Simulation summary

Within r2SCAN+rVV10, the reaction O-H* + Ta(NtBu)(NMe2)3 → O-Ta(NtBu)(NMe2)2* + HNMe2 (Ta(NtBu)(NMe2)3 = (tert-butylimido)tris(dimethylamido)tantalum) on methylated amorphous SiO2 (a model of SiOCH), with 2.8 Si-CH3 and 1.4 OH per nm² (1.45 nm² cell) (remark: one patch of a glass that a learned potential made; the slab may have a lower form) is found to have a length of the new Ta-O bond in the product of 1.94 Å. Within r2SCAN+rVV10, the reaction OH* + BuPO3H2 → O2P(OH)Bu* + H2O (BuPO3H2 = butylphosphonic acid) on amorphous Ta2O5 with 4.7 OH per nm² (1.27 nm² cell) (remark: one patch of a glass that a learned potential made; the slab has a lower form) is found to have a length of the new Ta-O bond in the product of 2.13 Å. The reaction O-H* + Ta(NMe2)5 → O-Ta(NMe2)4* + HNMe2 (first ligand exchange) on hydroxylated alpha-Al2O3 (0001) surface with 15.3 bridging OH groups per square nanometre (surface supercell of 1.37 nm²) was studied in r2SCAN+rVV10 (remark: other bonds change too), where its length of the new Ta-O bond in the product equals 1.87 Å. The reaction O-Ta(NtBu)(NEt2)2* + H2O → O-Ta(NtBu)(NEt2)(OH)* + HNEt2 (co-reactant's ligand exchange; following O-H* + Ta(NtBu)(NEt2)3 → O-Ta(NtBu)(NEt2)2* + HNEt2; the grafted Ta is bonded to two O of the surface) on OH-terminated amorphous InGaZnO4 (6.9 OH/nm²) (surface supercell of 1.16 nm²) was studied in r2SCAN+rVV10 (remark: one patch of a glass that a learned potential made; the reference surface relaxed to a lower form), where its length of the new Ta-O bond in the product equals 1.93 Å.